DFT results

| crystal | space group | case | theory | remark | result |
|---|---|---|---|---|---|
| MoBiAs | C2/m | - | r2SCAN+SOC | - | formation enthalpy 0.2 eV/atom |
| PtGeSi | F4̄3m | - | HSE06 | without LO-TO splitting | ω_max(Γ) 249 cm⁻¹ |
| ordered FeSn₀.₅Si₀.₅ | Immm | - | PBEsol+DMFT | - | calculated E_gap 0.0 eV |
| chalcopyrite CuBSe₂ | - | - | mBJ | - | calculated E_gap 2.0 eV |
| SrPtZnAl₂ | I4mm | - | PBEsol | - | product of resistivity and electron mean free path in the ab plane 9.721 10⁻¹⁶ Ω m²; ρλ figure of merit for c-axis transport 17.05 10⁻¹⁶ Ω m²; Poisson's ratio (Hill) 0.316; polycrystalline longitudinal elastic wave velocity v_l 4.199 km s⁻¹; shear sound speed (polycrystalline) 2.180 km s⁻¹; Debye temperature (elastic) 268.1 K |
| MgPb₃SnSe₅ | R3m | - | r2SCAN | - | m_h* (harmonic average over directions) 0.150 m_e |
| Cs₂CdCl₃I | I4mm | at the lattice parameters of Cs₂PbCl₃I | PBEsol | without LO-TO splitting | ω_max(Γ) 243 cm⁻¹ |
| ordered Cd₀.₈Mg₀.₂S | R3m | - | PET-OMat-S (machine-learned potential) | - | lowest optical-branch frequency at the BZ center (negative for an imaginary mode) 30.50 cm⁻¹; lattice thermal conductivity at 300 K, averaged over x, y and z 9.496 W/(m K); lattice contribution to the thermal conductivity normal to the c axis at 300 K 10.48 W/(m K); c-axis phonon thermal conductivity κ_ph at T = 300 K 7.532 W/(m K); isotopically pure lattice thermal conductivity κ_pure at 300 K, averaged over x, y and z 9.823 W/(m K) |
| In₃GaN₃Sb | Pm | - | PBEsol | - | N(E) within ~0.2 eV of E_F 0.186 states/eV per atom; Voigt–Reuss–Hill shear modulus 29.40 GPa; E_VRH 76.81 GPa; Poisson's ratio (Hill) 0.306; polycrystalline longitudinal elastic wave velocity v_l 4.073 km s⁻¹; shear sound speed (polycrystalline) 2.153 km s⁻¹ |
| Ga2SiS | I-42d | - | HSE06 | - | C33 108.2 GPa; C44 50.35 GPa; Poisson's ratio (Hill) 0.252; polycrystalline longitudinal elastic wave velocity v_l 5.639 km s⁻¹; shear sound speed (polycrystalline) 3.246 km s⁻¹; Debye temperature (elastic) 384.7 K |
| Sn3Ge8Si | P3m1 | - | LDA | - | lowest optical-branch frequency at the BZ center (negative for an imaginary mode) 31.77 cm⁻¹ |
| Nb2CoSi2 | Immm | - | HSE06 | - | calculated E_gap 0.0 eV |
| TiIrRuGe | I-4m2 | - | r2SCAN | - | mass per unit volume 12.14 g/cm^3; avg. NN distance r_NN 2.654 Å; unit-cell edge length a 4.088 Å; cell length c 6.774 Å; mean bond length between the Ru site and its 12 nearest neighbours 2.733 Å |
| InGaPSb | P3m1 | under biaxial strain of -1% in the (0001) plane | r2SCAN | doubtful: the k-mesh, or the interpolation on it, may be too coarse | lattice thermal conductivity at 300 K, averaged over x, y and z 7.826 W/(m K); lattice contribution to the thermal conductivity normal to the c axis at 300 K 8.706 W/(m K); c-axis phonon thermal conductivity κ_ph at T = 300 K 6.067 W/(m K); isotopically pure lattice thermal conductivity κ_pure at 300 K, averaged over x, y and z 7.877 W/(m K) |
| ScAlN2 | R-3m | -0.8% uniaxial strain along [11-20] | PBEsol | without LO-TO splitting | ω_max(Γ) 685 cm⁻¹ |
| niobium disilicide (NbSi₂) | Cmcm | under biaxial strain of +2.4% in the (001) plane, other dimensions fixed | HSE06 | - | N(E) within ~0.2 eV of E_F 0.319 states/eV per atom; ΔE vs. the undeformed cell 18.86 meV atom⁻¹; direction-averaged in-plane stress σ_ip (positive for tension) 7.825 GPa |